DFT results

Formula & Symmetry & Theory & Remark & Energy difference ΔE with respect to the P$\bar{3}$m1 ordered configuration [meV atom⁻¹] \\
\hline
LiScTe2 & Imm2 & r2SCAN+D3(BJ) & - & 42.32 \\
ZrSi$_3$S$_8$ & P2/m & HSE06+D3(BJ) & doubtful: it includes the strain energy of another functional's geometry & -21.67 \\
CaCePd2As2 & Pnnm & DFT (PBEsol) & - & 9.508 \\
Ru2SiGe & P3m1 & optPBE-vdW & - & 8.658 \\